First-principles data

Calculations on Hf on Al's site next to Sr on La's site in rhombohedral LaAlO3 [R-3c] (charge 0, atom: Sr with 12 O at 2.54 to 3.00 Å and 2 Al at 3.18 to 3.24 Å, part of the defect) with HSE06 ΔSCF on r²SCAN geometries (remark: such values missed their lab check, which had only other elements) yield a core-level Sr 3d binding-energy shift (relative to Sr on La's site at charge -1) of 0.23 eV.
With HSE06 ΔSCF on r²SCAN geometries, we obtain for Sr substituting for Hf paired with Si substituting for Hf in ordered Hf0.5Zr0.5O2 [Pc, #7] (polar orthorhombic phase, Hf and Zr in alternate (001) planes, charge -2, atom: Sr with 8 O at 2.35 to 3.02 Å, part of the defect) (remark: such values missed their lab check, which had only other elements) a core-level Sr 3d binding-energy shift (relative to Sr on Hf's site at charge -2) of 0.60 eV.
Calculations on the O vacancy paired with Sr substituting for Hf in monoclinic HfO2 [P21/c, #14] (charge -2, on the O site with 3 Hf at 2.04 to 2.14 Å, atom: Sr with 6 O at 2.28 to 2.56 Å, part of the defect) with HSE06 ΔSCF on r²SCAN geometries (remark: such values missed their lab check, which had only other elements) yield a core-level Sr 3d binding-energy shift (relative to Sr on Hf's site at charge -2) of 0.10 eV.
Calculations on the O vacancy paired with Sr substituting for Zr in monoclinic ZrO2 (charge -2, on the O site with 3 Zr at 2.05 to 2.16 Å, atom: Sr with 6 O at 2.30 to 2.56 Å, part of the defect) with r²SCAN ΔSCF (remark: such values missed their lab check, which had only other elements) yield a core-level Sr 3d binding-energy shift (relative to Sr on Zr's site at charge -2) of 0.15 eV, an initial-state part of the Sr 3d shift (relative to Sr on Zr's site at charge -2) of 0.43 eV and a final-state (screening) part of the Sr 3d shift (relative to Sr on Zr's site at charge -2) of -0.28 eV.